DFT results

At the BEEF-vdW level, BaPtPb3 (I4mm, #107) shows a heat of formation of -0.43 eV/atom. According to PET-OMat-S (machine-learned potential), La2Pt4Al3Si (P-4m2) has a heat of formation of -1.12 eV/atom. At the DFT-PBEsol level, Pd5CuAg4 (P4/mmm, #123) shows a heat of formation of -0.05 eV/atom. At the AM05 level, ordered AlP0.5Sb0.5 (P3m1, #156) (remark: doubtful: it includes the strain energy of another functional's geometry) shows a heat of formation of -0.24 eV/atom. According to DFT-r2SCAN, Cd4HgS4Te (Cm, #8) has a heat of formation of -0.63 eV/atom. According to PET-MAD-S 1.6 (machine-learned potential), Cu4Ag2Al9 (C2, #5) has a heat of formation of -0.06 eV/atom. According to PBEsol+D3(BJ), C6H17SbN2O5 (P-1, #2) (remark: doubtful: it includes the strain energy of another functional's geometry) has a heat of formation of -0.49 eV/atom. According to SevenNet-l3i5 (machine-learned potential), CoNi5Te8 (F-43m, #216) has a heat of formation of -0.21 eV/atom. At the LAK level, RbOsF6 (R-3m) (remark: doubtful: it includes the strain energy of another functional's geometry) shows a heat of formation of -2.52 eV/atom. At the LAK level, HgAlNO (Pmma) (remark: doubtful: it includes the strain energy of another functional's geometry) shows a heat of formation of -1.13 eV/atom. At the vdW-DF-cx level, Pt2Cu3Au3 (P2/m, #10) (remark: doubtful: it includes the strain energy of another functional's geometry) shows a heat of formation of -0.01 eV/atom. According to rev-vdW-DF2, Au2As2SeS (Pc, #7) has a heat of formation of -0.08 eV/atom. According to PBEsol+D3(BJ), post-perovskite magnesium metagermanate (remark: doubtful: it includes the strain energy of another functional's geometry) has a heat of formation of -2.21 eV/atom. Measurements on MgGeO3 (phase not stated) find a formation enthalpy of -1208.3 kJ/mol, or -2.5046 eV/atom (298 K). At the optB86b-vdW level, Ca2VO4 (I4/mmm, #139) (remark: doubtful: it includes the strain energy of another functional's geometry) shows a heat of formation of -3.06 eV/atom. According to DFT (LDA), CuNi3S4 (P-43m) has a heat of formation of -0.37 eV/atom. At the DFT-HSE06 level, MgFeRh4Al2 (P4/mmm) shows a heat of formation of -1.05 eV/atom. According to DFT-PBEsol, sodium pyrosilicate (P2/c, #13) has a heat of formation of -2.20 eV/atom. Experimentally, Na6Si2O7 (phase not stated) has a formation enthalpy of -3632 kJ/mol (298 K). At the r²SCAN+D3(BJ) level, CaSn2Zn3O6 (P4mm, #99) shows a heat of formation of -1.57 eV/atom. At the MACE-MPA-0 (machine-learned potential) level, Ni4In3Sn3Sb2 (R3m, #160) shows a heat of formation of -0.16 eV/atom. At the MACE-MPA-0 (machine-learned potential) level, MgTi3Fe8 (R3m, #160) shows a heat of formation of -0.21 eV/atom. At the DFT (LDA) level, UAu2B2C (I4/mmm, #139) (remark: doubtful: it includes the strain energy of another functional's geometry) shows a heat of formation of 0.09 eV/atom. According to AM05, P3Cl14Br (I4/m, #87) (remark: doubtful: it includes the strain energy of another functional's geometry) has a heat of formation of -0.63 eV/atom. According to DFT-HSE06, Sr2AlNbO6 (C2/m) (remark: doubtful: it includes the strain energy of another functional's geometry) has a heat of formation of -3.10 eV/atom. According to BLYP, YAgAl (Pnma, #62) (remark: doubtful: it includes the strain energy of another functional's geometry) has a heat of formation of -0.47 eV/atom.